Calculations on adsorbed CH3CHCH on Mo(321) with rev-vdW-DF2 (remark: some starts fell apart, so it may be short-lived) yield a net charge of the adsorbed species by Bader analysis of -1.10 e, an adsorption-induced work function shift Δφ for a surface area of 1.11 nm² per adsorbate of -0.38 eV and a harmonic ν_max of the adsorbate of 3025 cm-1.
With rev-vdW-DF2, we obtain for cyclic C(C(C)(CH3))CHCC(CH2)CHCH adsorbed on Ru(0001) a net charge of the adsorbed species by Bader analysis of -1.20 e, an adsorption-induced work function shift Δφ for a surface area of 1.59 nm² per adsorbate of -0.70 eV and a harmonic ν_max of the adsorbate of 3088 cm-1.
Calculations on MeSO3H adsorbed on α-cristobalite SiO2(101) with 2.4 OSiMe3 and 2.4 OH per nm² (coverage 0.61 per nm², intact) with r2SCAN+rVV10 (remark: distant slab atoms move, so it may depend on the cell's size; one of several forms of this termination) yield a net charge of the adsorbed species by Bader partitioning of -0.03 e and a vacuum level shift ΔE_vac due to adsorption of 0.08 eV.